Task: estimate the PBEsol result for rhombohedral AlFe3N4 [R3m] (+1.2% biaxial strain in the (0001) plane).
Answer: a 3.045 Å, length of lattice vector c 28.79 Å, density 5.398 g/cm3, average nearest-neighbor distance 1.820 Å, minimum distance from Al to its nearest neighbors 1.841 Å and maximum first-shell Al–neighbour separation r_max 1.952 Å

Task: estimate the r2SCAN result for monoclinic ordered MgGeP1.5As0.5 [Pm].
Answer: a 6.850 Å, lattice constant b 8.121 Å, length of lattice vector c 6.888 Å, density 3.277 g/cm3, average nearest-neighbor distance 2.372 Å and angle β between the conventional lattice vectors a and c 106.9 °

Q: What does PBEsol give for orthorhombic Ni7PdPtFe3 [Pmmm]?
A: The a is 3.631 Å, the lattice constant b is 3.637 Å, the length of lattice vector c is 10.42 Å, the density is 10.62 g/cm3 and the average nearest-neighbor distance is 2.473 Å.

Q: What does PBEsol give for tetragonal Fe4UC4 [I4/m]?
A: The a is 7.607 Å, the length of lattice vector c is 3.035 Å, the density is 9.633 g/cm3 and the average nearest-neighbor distance is 1.927 Å.